DFT results

With DD-PBE0 on HSE06 geometries, we obtain for a nearest-neighbor F_{i}–Cd_{Ga} pair in GaN (charge -1, spin 1/2, about C1 symmetry, nucleus: Ga with 4 N at 1.93 to 1.95 Å, 4.54 Å from the atom with the most spin) (remark: the isotropic part lacks core polarization) an isotropic ⁶⁹Ga hyperfine coupling a of 11.4 MHz and an axial ⁶⁹Ga hyperfine coupling b (A∥ = a + 2b) of 4.70 MHz.
With HSE06, we obtain for Li on Ga's site next to S on O's site in β-Ga2O3 (space group C2/m) (charge -1, spin 1/2, on the Ga site with 4 O at a mean 1.84 Å and the O site with 3 Ga at a mean 1.91 Å, about Cs symmetry, nucleus: Ga with 4 O at 1.83 to 1.87 Å, 3.29 Å from the atom with the most spin, mean of 2 alike) (remark: this charge is never the stable one; the isotropic part lacks core polarization) an isotropic ⁶⁹Ga hyperfine coupling a of -11.7 MHz and an axial ⁶⁹Ga hyperfine coupling b (A∥ = a + 2b) of 0.31 MHz.